rMS-RPBEl predicts that Mg5S3Se2 (I-4m2) has a formation energy per atom of -1.35 eV atom⁻¹.
AM05 gives magnesium fluorotitanate (Fm$\bar{3}$m, cubic) an average volume per atom of 14.4 Å3/atom.
PBEsol+DMFT gives Sc$_{3}$Rh$_{3}$Fe$_{2}$CoCd$_{3}$ (Imm2, orthorhombic) a highest long-lived on-site d-electron moment in the paramagnetic (PM) phase of 2.069 μB and a largest unscreened (instantaneous) d-shell local moment of 2.391 μB.
B3LYP+SOC predicts that InGa$_{3}$As$_{2}$Sb$_{2}$ (Amm2, orthorhombic) has an average volume per atom of 28.7 Å3/atom.
GGA-PBEsol predicts that Sc$_{3}$S (Cmcm, orthorhombic) (remark: without LO-TO splitting) has a top zone-centre optical mode of 295 cm-1.
r2SCAN meta-GGA predicts that HfZn$_{2}$Si (P4/mmm, tetragonal) has a 300 K lattice-scattering resistivity in the basal plane of 10.53 μΩ·cm, a ρ$_{ph}$(300 K) along c of 15.42 μΩ·cm, an electron-phonon coupling parameter of 0.396 and an electronic mean free path ℓ at 300 K of 11.21 nm.
DFT-LDA predicts that sodium carbodiimide (C2/m, monoclinic) has a mean high-frequency relative permittivity of 2.796 and a polarization-averaged long-wavelength refractive index of 1.672.
optB88-vdW gives Sr$_{3}$GeN$_{3}$ (R$\bar{3}$, rhombohedral) an average volume per atom of 19.2 Å3/atom.
r2SCAN meta-GGA gives CaHgSe2 (R-3m) a formation energy per atom of -1.12 eV atom⁻¹.
HSE06 hybrid DFT gives Y$_{3}$Cu$_{3}$SiGe$_{2}$ (P$\bar{6}$2m, hexagonal) a lowest zone-centre optic mode frequency (negative when imaginary) of 97.87 cm-1.
DFT-LDA predicts that KLiRbIrH$_{6}$ (F$\bar{4}$3m, cubic) has a lowest zone-centre optic mode frequency (negative when imaginary) of -364.6 cm-1, a mean high-frequency relative permittivity of 3.837, a polarization-averaged long-wavelength refractive index of 1.959 and a birefringence n$_{∥}$ − n$_{⊥}$ relative to the optic axis of 0.000.
HSE06 hybrid DFT predicts that MoSTe (F$\bar{4}$3m, cubic) has a near-Fermi-level density of states (DOS, window half-width ≈ 0.4 eV) of 0.508 states/eV per atom.